Computed values

We ran RPBE on rescaled r2SCAN geometries on a freestanding nanowire (growth direction [110], diameter 0.8 nm) of RhAl (Pm-3m, no. 221) (16 atoms per repeat, as Al8Rh8) and found that its DOS at EF is 0.400 states/(eV atom). We ran PBEsol on rescaled r2SCAN geometries on a freestanding (0001) thin film (t = 1.28 nm) of WC (P-6m2, no. 187) (9 atomic layers, both faces W-terminated) and found that its DOS at EF is 0.195 states/(eV atom). When a freestanding nanowire (growth direction [100], diameter 1.21 nm) of CoSi (P213, no. 198) (48 atoms per repeat, as Co24Si24) is calculated with PBEsol on rescaled r2SCAN geometries (remark: functionals differ widely on its moments), the DOS at EF is 0.731 states/(eV atom). When a freestanding nanowire (growth direction [100], diameter 0.83 nm) of IrAl (Pm-3m, no. 221) (12 atoms per repeat, as Al6Ir6) is calculated with RPBE on rescaled r2SCAN geometries, the DOS at EF is 0.421 states/(eV atom). We ran r2SCAN on PBEsol geometries on randomly distributed substitutional Al on Cu sites in Cu3Al (Pmmn, no. 59) (6.2 per 100 lattice sites, or 8% of the Cu sites) and found that its DOS at EF is 0.25 states/(eV atom). We ran RPBE on rescaled r2SCAN geometries on a freestanding nanowire (growth direction [111], diameter 0.44 nm) of RuAl (Pm-3m, no. 221) (6 atoms per repeat, as Al3Ru3) and found that its DOS at EF is 0.660 states/(eV atom). We ran DFT-r2SCAN on a freestanding (111) thin film (t = 0.62 nm) of Cu (Fm-3m, no. 225) (3 atomic layers, with 9 O atoms/nm² adsorbed in an ordered layer on the top face) (remark: magnetic here, unlike the bulk, perhaps spuriously; functionals differ widely on its moments) and found that its density of states at the Fermi energy per conductor atom is 0.379 states/(eV atom). When random vacancies on the W sublattice of W2N (I41/amd, no. 141) (3.1 per 100 lattice sites, or 5% of the W sites) is calculated with r2SCAN on PBEsol geometries, the DOS at EF is 0.45 states/(eV atom).